| Formula | Symmetry | Functional | Result |
|---|---|---|---|
| β-berlinite (aluminium phosphate) | - | r2SCAN meta-GGA | hole effective mass in the ab plane 7.7 m_0; hole mass parallel to the c-axis 3.1 m_0 |
| Y6Sr13F43 | R3 | r2SCAN meta-GGA | hole effective mass in the ab plane 18 m_0; hole mass parallel to the c-axis 29 m_0 |
| MnCuLiCl4 | Imma | r2SCAN+U | hole mass parallel to the c-axis 7.1 m_0; hole effective mass along the b axis 7.2 m_0; mh* along a 8.8 m_0 |
| PaLiGeS4 | Imma | r2SCAN meta-GGA | hole mass parallel to the c-axis 0.64 m_0; mh* along a 0.79 m_0; hole effective mass along the b axis 2.3 m_0 |
| NaPF6·H2O | Pnna | r2SCAN meta-GGA | hole effective mass along the b axis 9.8 m_0 |
| In2(SO4)3·5H2O | P-1 | r2SCAN+rVV10 | hole mass mh at 7° off the b-axis 8.6 m_0; hole effective mass at 7° from the normal to the bc plane 32 m_0 |
| MnTl2Br4 | P2_1/m | r2SCAN+U+rVV10 | hole effective mass along the b axis 1.1 m_0; m* of holes at 18° from the normal to (001) 2.6 m_0; hole effective mass mh* at 18° from [100] 14 m_0 |
| Bi4O5F2 | P-1 | r2SCAN meta-GGA | mh* at 23° from [011] 0.49 m_0; hole effective mass at 29° from the normal to the bc plane 2.5 m_0; effective mass of holes at 21° to the ac-plane normal 5.6 m_0 |
| BaMoP2O8 | C2/m | r2SCAN+U | hole effective mass along the b axis 6.6 m_0; hole effective mass at 10° from the normal to the bc plane 6.6 m_0; hole eff. mass (10° from c) 23 m_0 |
| MnOF | Imma | r2SCAN+U | mh* along a 1.2 m_0; hole effective mass along the b axis 29 m_0 |
| CdLiCsP2O7 | Pmc2_1 | r2SCAN meta-GGA | hole mass parallel to the c-axis 5.7 m_0; hole effective mass along the b axis 14 m_0 |
| beta-Gd2B4O9 | - | r2SCAN meta-GGA | effective mass of holes at 10° to the ac-plane normal 4.1 m_0; hole effective mass mh* at 12° from [100] 12 m_0; m* of holes at 12° from the normal to (001) 18 m_0 |
| YTa3N6 | P21/m | r2SCAN meta-GGA | hole effective mass along the b axis 0.60 m_0; mh* at 17° from [101] 0.80 m_0; mh* at 15° from [10−1] 1.1 m_0 |
| TiMnLa2S6 | P2_1/c | r2SCAN meta-GGA | hole eff. mass (9° from c) 2.1 m_0; hole effective mass along the b axis 3.6 m_0; hole effective mass at 9° from the normal to the bc plane 4.5 m_0 |
| C16H10FNOS | P-1 | r2SCAN+rVV10 | hole mass mh at 6° off the b-axis 2.4 m_0; m* of holes at 8° from the normal to (001) 10 m_0; hole effective mass at 8° from the normal to the bc plane 17 m_0 |
| thallium tetrafluoroaluminate | I4/mcm | r2SCAN meta-GGA | hole effective mass in the ab plane 1.1 m_0; hole mass parallel to the c-axis 12 m_0 |
| YTl5F8 | I-4 | r2SCAN meta-GGA | hole effective mass in the ab plane 1.5 m_0; hole mass parallel to the c-axis 1.2 m_0 |
| Cu2MgIn2S5 | Cm | r2SCAN meta-GGA | hole effective mass along the b axis 0.32 m_0; hole mass parallel to the c-axis 2.2 m_0 |
| C14H18BrClN2 | P-1 | r2SCAN+rVV10 | hole mass mh at 17° off the b-axis 32 m_0 |
| CuSrCsBr4 | P2_1/m | r2SCAN+rVV10 | hole effective mass along the b axis 1.3 m_0; hole effective mass mh* at 5° from [100] 13 m_0; m* of holes at 5° from the normal to (001) 46 m_0 |
| Ti2FeNiSb2 | R3m | r2SCAN meta-GGA | hole effective mass in the ab plane 1.4 m_0; hole mass parallel to the c-axis 1.4 m_0 |
| C10H6Cl4O2P2 | P2_1 | r2SCAN+rVV10 | hole effective mass along [101] 2.5 m_0; hole effective mass along the b axis 20 m_0; mh* at 3° from [10−1] 35 m_0 |
| KTl2MnCl6 | P-1 | r2SCAN+U+rVV10 | effective mass of holes at 14° to the ac-plane normal 1.1 m_0; hole effective mass mh* at 18° from [100] 7.0 m_0; hole eff. mass (12° from c) 14 m_0 |
| ZnCuYAs2 | P3m1 | r2SCAN meta-GGA | hole effective mass in the ab plane 0.16 m_0; hole mass parallel to the c-axis 0.48 m_0 |
| SnInCl3 | R-3 | r2SCAN+rVV10 | hole effective mass in the ab plane 8.0 m_0; hole mass parallel to the c-axis 9.3 m_0 |
| C12H12CdI2N2 | C2/c | r2SCAN+rVV10 | hole effective mass along the b axis 0.79 m_0; hole effective mass along [101] 10 m_0 |
| CePb2NaS4 | P2/m | r2SCAN+rVV10 | hole effective mass along the b axis 26 m_0 |
| BaLiF4 | P-1 | r2SCAN meta-GGA | mh* at 22° from [10−1] 12 m_0; effective mass of holes at 14° to the ac-plane normal 16 m_0; mh* at 6° from [101] 22 m_0 |
| Mg3Ti4(PO4)6 | P-1 | r2SCAN+U | hole effective mass mh* at 2° from [100] 18 m_0 |
| Ba2Pb(AsO4)2 | R-3m | r2SCAN meta-GGA | hole effective mass in the ab plane 3.3 m_0; hole mass parallel to the c-axis 2.8 m_0 |
| CeB12H12 | P31c | r2SCAN meta-GGA | hole effective mass in the ab plane 37 m_0; hole mass parallel to the c-axis 17 m_0 |
| Ca3Na3IO8 | R-3m | r2SCAN meta-GGA | hole effective mass in the ab plane 2.7 m_0; hole mass parallel to the c-axis 20 m_0 |